Co4PtNi4 (I4/mmm); r2SCAN; magnetic moment: 1.17 Bohr magnetons per atom
LuNiIn2 (Cmcm), under biaxial strain of +1.2% in the (001) plane; r2SCAN; longest In bond length in the first coordination shell: 3.390 Å; out-of-plane strain normal to (001): -1.396 %
TiFe4Ir (F-43m), +2.4% strain along the [001] axis, no transverse cell relaxation; rVV10; DOS within ~0.2 eV of EF: 1.230 states/eV per atom; spin polarisation in the vicinity of the Fermi level: -27.56 %; highest spin magnetic moment among all atomic sites: 1.912 μB; magnetocrystalline anisotropy energy E_MCA (positive favors an easy axis): -0.022 meV atom⁻¹; Ku: -0.272 MJ/m³; orbital moment of the most magnetic element: 0.098 μB
MgNbFe2 (Fm-3m); PBEsol (remark: doubtful: the cell is unstable against strain in DFT); polycrystalline shear modulus in the Voigt-Reuss-Hill approximation: 87.53 GPa; E_VRH: 225.1 GPa; C11: 283.6 GPa; C12: 120.7 GPa; C44: 91.83 GPa; Poisson's ratio (Hill): 0.286
C22H18B2 (P2_1/c); vdW-DF2 (remark: doubtful); hole effective mass (harmonic mean over directions): 3.425 m_e
CaSn2Te3 (P-3m1); r2SCAN; atomic volume: 32.9 Å³/atom
HfGeO4 (hafnium germanate) (Cmmm); LAK; effective mass of electrons: 0.37 m_e
CrCo2Te4 (C2/m); PBEsol+SOC; magnetic moment: 0.48 Bohr magnetons per atom
Ba3SSe2 (Immm), strained +1.5% in shear between [001] and [100]; HSE06; computed energy band gap: 2.89 eV
VHf2SSe5 (Cm); HSE06+D3(BJ); magnetic moment: 0.16 Bohr magnetons per atom
As2S2Se (R-3m), +0.75% biaxial strain in the (0001) plane; LDA; hole effective mass (harmonic mean over directions): 0.559 m_e
LiCdBN2 (I-4m2), at the lattice parameters of LiMgBN2; AM05+U; effective mass of electrons: 0.49 m_e
Xe (Im-3m), at 1.5 GPa; HSE06+D3; computed Eg^dir: 7.476 eV; median photon energy hν for optical transitions: 11.23 eV; vs expt.: Xe (solid, Fm-3m) at ambient pressure: band gap = 9.3 eV (55 K)
Mg2GeO4 (magnesium orthogermanate) (I4/mmm); MACE-MPA-0 (machine-learned potential); E_form: -2.07 eV atom⁻¹
Cd5CrNi2O8 (P4/mmm); HSEsol; highest spin magnetic moment among all atomic sites: 2.656 μB
TaNb2Mo8 (C2/m); vdW-DF3-opt2; DOS within ~0.4 eV of EF: 0.541 states/eV per atom
BaCa3Mg4Bi4H4 (I4mm); r2SCAN50; computed energy band gap: 2.34 eV
ScGeNO2 (Imma); PBEsol0; computed energy band gap: 3.20 eV
Hf5ScRh4 (P4/mmm); PET-OMat-S (machine-learned potential); lowest zone-centre optic mode frequency (negative when imaginary): 36.95 1/cm
RbKC2 (P-1); HSE06; crystallographic density Dx: 2.211 g/cm3; mean nearest-neighbor separation: 2.136 Å; unit-cell edge length a: 7.097 Å; b lattice parameter: 8.129 Å; lattice parameter c: 9.195 Å
Ca2TiO3F2 (P4/nmm); SevenNet-l3i5 (machine-learned potential); E_form: -3.38 eV atom⁻¹
Ge4SnSe2Te3 (R-3m); PET-OMat-S (machine-learned potential); E_form: -0.17 eV atom⁻¹
Na3AuTe2 (I4_132), [111] axis strained uniaxially by +3.6%; HSE06; unit-cell edge length a: 11.47 Å; crystallographic density Dx: 4.590 g/cm3; mean nearest-neighbor separation: 2.891 Å; smallest first-neighbour distance of sodium: 3.177 Å; longest Na bond length in the first coordination shell: 3.649 Å; mean strain normal to the load axis: -0.984 %
Fe4Pt3 (I4/mmm); PBEsol+DMFT; long-time d-shell moment in the paramagnet (maximum over sites): 2.528 μB; largest instantaneous d-shell magnetic moment: 2.777 μB
AgCrP2S6 (silver chromium thiophosphate) (P2/c), [001] axis strained uniaxially by +2.4%; HSE12s (remark: not the ground state); magnetic moment: 0.30 Bohr magnetons per atom
CsInCdCl6 (P312); r2SCAN; atomic volume: 34.0 Å³/atom
B-type yttrium(III) oxide, at p = 20 GPa; PBEsol; computed Eg^dir: 4.319 eV; vs expt.: Y2O3 (Ia-3) at ambient pressure: band gap = 5.5 eV
Co4Pd4Pt5 (I4/m); EAM (force field); bulk modulus K: 250 GPa
C30H20OS (P-1); HISS+SOC (remark: doubtful); hole effective mass (harmonic mean over directions): 2.586 m_e
Y3Rh2ZnAu2 (Ama2), strained +4.5% in shear between [100] and [001]; PBEsol; DOS within ~0.4 eV of EF: 0.605 states/eV per atom; ΔE vs. the undeformed cell: 5.811 meV atom⁻¹; shear stress: 2.078 GPa
AgCu2AsSO3 (Cm); PBEsol; E_form: -0.55 eV atom⁻¹
Nb2CoAl4 (Cm), collinear AFM, moments changing sign from one (001) plane to the next; HSE06; DOS within ~0.4 eV of EF: 0.244 states/eV per atom; highest spin magnetic moment among all atomic sites: 1.844 μB